First-principles data

| Crystal | Case | Functional | Remark | ¹⁷O quadrupolar coupling constant C_Q [MHz] | Electric-field-gradient (EFG) asymmetry η |
|---|---|---|---|---|---|
| low-density amorphous InGaZnO₄ (4.75 g/cm³) | O atom (bonded to 4 Zn; 3.72 Å from the defect) at an O vacancy holding one H (charge +1; as H on metal; the missing O was bonded to 1 In and 3 Zn; nearest metals Zn at 1.9 Å, In at 1.9 Å, Zn at 2.0 Å, Zn at 3.1 Å and Zn at 3.2 Å) | DFT-r2SCAN | such values missed their lab check; a learned potential made the glass | -2.78 | 0.40 |